With r2SCAN, we obtain for interstitial N in MgO [Fm-3m] (in the lowest form on its migration path) (remark: the supercell may bias an open shell's anisotropy; not checked against measurements) a lowest principal value of the elastic dipole tensor for q = +1, E$_{F}$ = E$_{VBM}$ (positive = expansive) of 13.4 eV, a second-largest principal value of the elastic dipole tensor P$_{ij}$ at q = +1 with the Fermi level at the valence band edge (positive sign for expansion) of 13.4 eV and a largest principal value of the elastic dipole tensor in charge state +1 with the Fermi level at the VBM (positive for lattice expansion) of 20.3 eV.
Calculations on the manganese–cesium neutral-atom pair in isolation (lowest-energy electronic solution found, vs. two non-interacting atoms) with scalar-relativistic PBE0 (remark: not checked against measurements) yield an interaction potential at an internuclear distance of 0.3 Å of 8501.6 eV, an interaction potential at an internuclear distance of 0.35 Å of 5748.9 eV, an interaction potential at an internuclear distance of 0.4 Å of 4038.7 eV, an interaction potential at an internuclear distance of 0.45 Å of 2897.7 eV, an interaction potential at an internuclear distance of 0.5 Å of 2077.8 eV and an interaction potential at an internuclear distance of 0.6 Å of 1120.4 eV.
With r²SCAN+rVV10, we obtain for the reaction [C6H6N]* + TaCl5 → Cl* + [C6H6N]TaCl4 at a full inhibitor layer of aniline (bound by aniline → C6H6N* + ½ H2; 5.4 per nm²) on bare Cu(111) slab (cell footprint 1.48 nm²) (remark: not checked against measurements; a lower path may exist; an inhibitor lifts off the surface, over an unknown barrier; the top may be a constrained point on the way into the layer) an energy of the transition state with respect to the separated reactants of 6.01 eV.
With DD-PBE0, we obtain for one F atom replacing one O atom in amorphous In-Zn oxide (In:Zn atomic ratio 1:2) (O site, host d(O–Zn) = 1.92, 1.99, 2.06 Å and d(O–In) = 2.28 Å, E$_{F}$ = E$_{CBM}$, μ = ½E(F$_{2}$) and ½E(O$_{2}$)) (remark: a learned potential made the glass; not checked against measurements; one site in one model; includes a lasting rearrangement of the glass) an E$_{f}$ (q = +1) of -1.09 eV.
With RPBE//rev-vdW-DF2, we obtain for CCHCCHCH(C)O(a) → CCHCCCH(C)O(a) + H(a) on the Ru(10-15) facet (remark: not checked against measurements) a reaction energy E$_{rxn}$, non-interacting separate adsorbates of 0.29 eV.
Calculations on HCl on the hydroxylated (001) facet of monoclinic-phase ZrO$_{2}$ bearing 7.5 bridging OH nm⁻² (coverage 0.93 per nm², reacted: split into Cl (on Zr) and H (on O), 1 Cl-H bond opened) with HSE06-D3//r²SCAN+rVV10 (remark: not checked against measurements; other products may be lower) yield a reactive adsorption energy from the gas (negative if exothermic) of -1.58 eV.
Calculations on perovskite SrTiO3 ((001) film clamped to the lattice of SrRuO3, space group Cc) with r²SCAN+rVV10 (remark: not checked against measurements; its symmetry isn't settled) yield an effective coordination number (ECN) of titanium of 5.9, a largest Ti displacement magnitude u$_{max}$ from ideal positions of 0.07 Å and a largest O displacement magnitude u$_{max}$ from ideal positions of 0.13 Å.
Calculations on gaseous CoS2 (name: cobalt disulfide) with PBE0-D3(BJ)//ωB97X-D3(BJ) (remark: the doublet is spin-contaminated, so the true gap may differ much; a ground state's spin is unsure) yield a relative electronic energy of the doublet (sextet = 0) of 0.13 eV.